SrLaMnNbO6 (Pc)
functional: HSE
net magnetic moment: 0.00 μB/atom

orthorhombic yttrium gold silicide (Y3Au4Si4) (No. 71)
functional: r²SCAN
net magnetic moment: 0.00 μB/atom

La3TmCu28O48 (Fm-3)
functional: r²SCAN+U
remark: 4f moments left out
net magnetic moment: 0.00 μB/atom

rhombohedral cesium tin sulfide (CsSn4S8) (No. 166)
functional: r²SCAN
net magnetic moment: 0.00 μB/atom

hexagonal neodymium copper tin selenide (Nd3CuSnSe7) (No. 173)
functional: HSE
remark: 4f moments left out
net magnetic moment: 0.00 μB/atom

Pr2Ni2Au (Cmmm)
functional: r²SCAN
remark: 4f moments left out
net magnetic moment: 0.00 μB/atom

CrB-type HfAl (Cmcm)
functional: GGA-PBEsol
net magnetic moment: 0.00 μB/atom

monoclinic TaAl3 intermetallic (No. 12)
functional: r²SCAN
net magnetic moment: 0.00 μB/atom

orthorhombic In3PS2 (No. 71)
functional: r²SCAN
net magnetic moment: 0.00 μB/atom

CoW23N48 (C2)
functional: r²SCAN
remark: the magnetic order is undecided
net magnetic moment: 0.01 μB/atom

cubic aluminum nitride (AlN) (No. 216)
functional: r²SCAN
net magnetic moment: 0.00 μB/atom

orthorhombic Sr3In3Ga2 intermetallic (No. 63)
functional: r²SCAN
net magnetic moment: 0.00 μB/atom

orthorhombic indium chromium oxide (InCrO4) (No. 65)
functional: r²SCAN+U
net magnetic moment: 0.17 μB/atom

BaSr2O3 (P-3m1)
functional: PBE0
net magnetic moment: 0.00 μB/atom

Fe11Co5 (P4/mmm)
functional: r²SCAN
net magnetic moment: 2.42 μB/atom

tetragonal La4Au intermetallic (No. 87)
functional: GGA-PBEsol
net magnetic moment: 0.00 μB/atom

cubic sodium silver titanium telluride (NaAg3TiTe4) (No. 215)
functional: r²SCAN+rVV10
net magnetic moment: 0.00 μB/atom

Li2In2GeSe6 (Cc)
functional: r²SCAN
net magnetic moment: 0.00 μB/atom

MoCoB (Pnma)
functional: r²SCAN+rVV10
net magnetic moment: 0.00 μB/atom

monoclinic MgNbOF5·4H2O (No. 4)
functional: r²SCAN+U+rVV10
net magnetic moment: 0.00 μB/atom

Rh2Se9Cl6 (I41/a)
functional: r²SCAN+rVV10
net magnetic moment: 0.00 μB/atom

Y4BeI5 (C2/m)
functional: r²SCAN
net magnetic moment: 0.00 μB/atom

orthorhombic lanthanum telluride (La2Te5) (No. 63)
functional: r²SCAN+rVV10
net magnetic moment: 0.00 μB/atom

rhombohedral bismuth indium sulfide (Bi3InS6) (No. 160)
functional: r²SCAN
net magnetic moment: 0.00 μB/atom

triclinic copper gallium ruthenium oxide (Cu8Ga7RuO16) (No. 1)
functional: r²SCAN
net magnetic moment: 0.09 μB/atom

half-Heusler ZrRuTe
functional: r²SCAN
net magnetic moment: 0.00 μB/atom

orthorhombic cesium gadolinium cadmium sulfide (CsGdCdS3) (No. 63)
functional: r²SCAN
net magnetic moment: 0.00 μB/atom

tau-Co20Al3B6
functional: r²SCAN
net magnetic moment: 0.80 μB/atom
experimental value: saturation moment per atom 0.462 μB (tau (Cr23C6 type), per Co atom, extrapolated to 0 K and infinite field)

triclinic RuSb16Si16Te47 (No. 1)
functional: r²SCAN+rVV10
net magnetic moment: 0.00 μB/atom

NbV2Te6 (C2/m)
functional: r²SCAN+rVV10
net magnetic moment: 0.00 μB/atom

monoclinic CaSnSiO5 (No. 15)
functional: HSE
net magnetic moment: 0.00 μB/atom

rhombohedral Pu2Cu7 intermetallic (No. 166)
functional: r²SCAN
net magnetic moment: 1.33 μB/atom